DFT results

Compound	Space group	Functional	Remark	Formation energy [eV per atom]
Pt12FeV3	P4/mmm	DFT-HSE06	doubtful	-0.63